Simulation summary

aqueous-phase rupture of the Si–O linkage by HF in tin silicate modeled as the cluster Si(OH)₃-OSn(OH)₃, associative pathway, 3 additional explicit waters, etchant concentration 1 mol/L / B3LYP-D4/C-PCM (remark: this method missed its lab check; the metal has fewer neighbors than in many solids, so may react far more easily than its film; the metal may hold too few waters; forms with a further bridge, which can be much lower, were left out) / ΔG at 25 °C from the lower to the upper of the two points defining the ωB97M-V barrier: 56.4 kJ mol⁻¹
aqueous cleavage of the Si-O bond of Si(OSiH3)2(O⁻)-OSiH3 (a cluster model of SiO2 in an alkali) by HF, associative pathway, 3 additional explicit waters, etchant concentration 1 mol/L / B3LYP-D4/C-PCM (remark: this method missed its lab check) / ΔG at 25 °C from the lower to the upper of the two points defining the ωB97M-V barrier: 65.5 kJ mol⁻¹
Si-C bond-breaking step in the aqueous etch of Si(OSiH₃)₂(OH)-CH₃ (cluster model of an organosilicate low-k dielectric) by water aided by ethylenediamine, associative pathway, 3 additional explicit waters, etchant concentration 1 mol/L / B3LYP-D4/C-PCM (remark: this method missed its lab check) / ΔG at 25 °C from the lower to the upper of the two points defining the ωB97M-V barrier: 167.9 kJ mol⁻¹
silicon nitride wet-etch step in which aqueous F⁻ with NH₄⁺ breaks the Si-N bond of the model cluster Si(NHSiH₃)(OH)₂-NHSiH₃, reactants plus 3 explicit H2O, preformed etchant complex conc. 1 M, associative mechanism / B3LYP-D4/C-PCM (remark: this method missed its lab check; ωB97M-V's Si-N barriers are far below those from measured etch rates) / ΔG at 25 °C from the lower to the upper of the two points defining the ωB97M-V barrier: 58.5 kJ mol⁻¹